Simulation summary

- amorphous In-Ga-Zn oxide (In:Ga:Zn = 1:4:1), Ga atom (bonded to 4 O and 1 H; to 4 O without the defect; 1.81 Å from the defect) at interstitial H (charge -1; as H on metal; nearest metals Ga at 1.6 Å, Ga at 1.8 Å, Zn at 2.8 Å, Ga at 3.1 Å and In at 3.2 Å): HSE06 on r²SCAN geometries (remark: such values missed their lab check; a learned potential made the glass; usually not the lowest form at this charge) ⁷¹Ga quadrupole coupling constant (C_Q) 13.4 MHz
- amorphous Ga2O3, Ga atom (bonded to 4 O at 1.82 to 1.85 Å), defect-free, quenched sample 8: DFT-r2SCAN (remark: such values missed their lab check; a learned potential made the glass) ⁷¹Ga quadrupole coupling constant (C_Q) -12.1 MHz, quadrupole asymmetry parameter η 0.22
- amorphous Ga-Zn oxide (Ga:Zn = 2:1), Ga atom (bonded to 4 O; 3.01 Å from the defect) at interstitial H (charge -1; as H on metal; nearest metals Zn at 1.7 Å, Ga at 1.7 Å, Ga at 2.8 Å, Ga at 3.0 Å and Ga at 3.4 Å): HSE06 on r²SCAN geometries (remark: such values missed their lab check; a learned potential made the glass; usually not the lowest form at this charge; the sign means little, as η is near 1) ⁷¹Ga quadrupole coupling constant (C_Q) 8.7 MHz
- amorphous gallium-zinc oxide (5:1 Ga:Zn), Ga atom (bonded to 4 O; 2.60 Å from the defect) at interstitial H (charge -1; as a hydroxyl; nearest metals Ga at 2.3 Å, Ga at 2.4 Å, Ga at 2.6 Å, Ga at 2.7 Å and Zn at 3.1 Å): LAK on r²SCAN geometries (remark: such values missed their lab check; a learned potential made the glass; metals trap two of the electrons) ⁷¹Ga quadrupole coupling constant (C_Q) -20.8 MHz